According to r2SCAN+rVV10//rev-vdW-DF2, the H-transfer step from adsorbed CH₃C(CH)CC(CH)CH₃ to the Ru(101̄1) surface, CH₃C(CH)CC(CH)CH₃* → CH₃C(C)CC(CH)CH₃* + H* (remark: the same calculation in rev-vdW-DF2 missed its lab check) has an intrinsic activation energy of the surface step, from the adsorbed reactant of 0.67 eV. At the optB88-vdW//rev-vdW-DF2 level, the reaction Ir(acac)3* → Ir(CH3C(O)CC(CH3)O)(acac)2* + H* on Ir(111) precovered with 7.4 Si per nm² (1.61 nm² cell, acac: acetylacetonate) (remark: the same calculation in rev-vdW-DF2 missed its lab check on clean surfaces' barriers) shows an intrinsic activation energy of the surface step, from the adsorbed reactant of 0.89 eV, a transition-state energy relative to the gas-phase reactant of -1.41 eV and a ΔETS relative to the clean surface (gas-phase reference for both) of 0.24 eV. At the RPBE//rev-vdW-DF2 level, the H-transfer step from adsorbed MoH₂ to the Mo(110) surface, MoH₂* → MoH* + H* shows an intrinsic activation energy of the surface step, from the adsorbed reactant of 0.27 eV. At the r2SCAN+rVV10//rev-vdW-DF2 level, the reaction Al(N(CH3)2)Cl2* → AlCl2* + N(CH3)2* on Al-terminated θ-CuAl2(001) (remark: the same calculation in rev-vdW-DF2 missed its lab check) shows an intrinsic activation energy of the surface step, from the adsorbed reactant of 1.22 eV and a transition-state energy relative to the gas-phase reactant of -1.24 eV.